Computed values

Calculations on RePt3S6Se2 [P2/m] with PBE+D3(BJ) yield a magnetization M of 0.14 μ_B/atom.

With LDA (VWN), we obtain for CaMn2Pb2 [I4/mmm] (alternating spin-up and spin-down (100) planes) a magnetization M of 0.00 μ_B/atom.

With DFT-PBE, we obtain for Sr2ZrFeO6 [Fm-3m] (uniaxial strain ∥ [110]: -0.8%) a magnetization M of 0.20 μ_B/atom.

With DFT-r2SCAN, we obtain for Li4Co3Sn5O16 [Cm] a magnetization M of 0.11 μ_B/atom.

With DFT-PBE, we obtain for Cs2LiMnC6N6 [Fm-3m] (uniaxial strain ∥ [110]: -2%) a magnetization M of 0.12 μ_B/atom.

Calculations on Ru3Fe2Ge2Si [Pbam] with DFT-PBE yield a magnetization M of 0.00 μ_B/atom.

With DFT-r2SCAN, we obtain for ordered MnS0.5Se0.5 [R-3m] (moments aligned ferromagnetically) a magnetization M of 2.45 μ_B/atom.

Calculations on γ′-TiCo3 (ε_biax = -3% in the (110) plane, all other strains zero) with DFT-PBEsol (remark: doubtful) yield a magnetization M of 0.05 μ_B/atom.